Calculated properties

When CaNb10O18 (Pc, #7) is calculated with r2SCAN meta-GGA, the hole effective mass at 6° from [101] is 1.5 m_0, the hole effective mass at 11° from [10−1] is 3.6 m_0 and the hole effective mass along the b axis is 3.9 m_0. We ran r²SCAN+rVV10 on RbMgRuBr6 (P312, #149) and found that its shortest Ru–Br distance is 2.52 Å, its shortest Mg–Br distance is 2.65 Å and its shortest Rb–Br distance is 3.37 Å. We ran r2SCAN meta-GGA on NiPt2Te4 (C2/m, #12) and found that its optical reflectivity R at 450 nm is 50 %, its optical reflectivity R at 550 nm is 59 %, its optical reflectivity R at 633 nm is 65 % and its optical reflectivity R at 650 nm is 66 %. When Na4HfO4 (P-1, #2) is calculated with r²SCAN shifted to the HSE06 gap, the refractive index at 589 nm in a direction 40° from the a axis is 1.66, the n (λ = 589 nm, E at 26° to b) is 1.67 and the refractive index at 13° from [001] at a wavelength of 589 nm is 1.68. When Ag2I2Cl5 (C2/m, #12) is calculated with r²SCAN+rVV10, the ratio of absorption cross-section to particle volume for a small sphere suspended in water at wavelengths of 400 to 700 nm is 8.7 μm²/μm³ and the ratio of absorption cross-section to particle volume for a small sphere suspended in water at wavelengths of 700 to 1350 nm is 13 μm²/μm³. We ran r2SCAN meta-GGA on Zr5S2 (C2/c, #15) and found that its C46 is -12.3 GPa. When LaMg2Cu (Cmcm, #63) is calculated with r2SCAN meta-GGA, the C44 is 26.2 GPa, the C55 is 47.5 GPa and the C66 is 32.4 GPa. We ran r2SCAN meta-GGA on Nb2Ni9Zn (P4/mmm, #123) and found that its absorptive part of the interband relative permittivity at 3 eV is 23 and its absorptive part of the interband relative permittivity at 5 eV is 7.9. When Y2O2(SO4) (C2/c) is calculated with r2SCAN meta-GGA, the 4d orbital population per Y atom (occupied states) is 1.2, the centroid of the occupied Y 4d PDOS (E_VBM = 0) is -2.22 eV, the 3p orbital population per S atom (occupied states) is 1.2, the centroid of the occupied S 3p PDOS (E_VBM = 0) is -6.96 eV, the 2p orbital population per O atom (occupied states) is 4.9 and the centroid of the occupied O 2p PDOS (E_VBM = 0) is -2.68 eV. We ran r²SCAN+rVV10 on C6H4CsNO3 (P21/c, #14) and found that its Pugh's ductility index (B/G) is 3.02, its longitudinal sound velocity is 3.37 km/s, its S-wave velocity VS is 1.62 km/s, its average sound velocity is 1.82 km/s, its Debye characteristic temperature is 236 K and its minimum lattice thermal conductivity is 0.70 W/(m·K). We ran r²SCAN+rVV10 on Eu2(C4O4)2(C2O4)·4H2O (P21/c, #14) and found that its band gap pressure coefficient is 21.4 meV/GPa, its theoretical dE_g/d ln V is -0.54 eV, its theoretical volume deformation potential of the minimum direct band gap is -0.41 eV, its fractional change in magnetic moment per fractional change in volume is 0.17 and its bulk modulus B is 25.0 GPa. When Au (R-3m) is calculated with r2SCAN meta-GGA, the density of electronic states at εF is 0.29 per eV per atom. We ran r²SCAN+rVV10 on Fe(C4H4N8)(SCN)2·2H2O (P-1, #2) and found that its me* is 6.10 m_0. We ran r2SCAN meta-GGA on CaLa2PtAl3Ge2 (Amm2, #38) and found that its interband ε2 averaged over 800–2500 nm is 17. We ran r2SCAN meta-GGA on LaNiPdSn2 (P4/nmm, #129) and found that its width of the photon-energy range with hyperbolic dispersion is 0.00 eV and its interband ε2 averaged over 800–2500 nm is 26. When MnPt2Zn (P4/mmm, #123) is calculated with r2SCAN meta-GGA, the orbital-resolved DOS at EF for Mn 3d (eV⁻¹ per Mn atom) is 0.15, the orbital-resolved DOS at EF for Pt 5d (eV⁻¹ per Pt atom) is 0.19 and the orbital-resolved DOS at EF for Zn 3d (eV⁻¹ per Zn atom) is 0.011.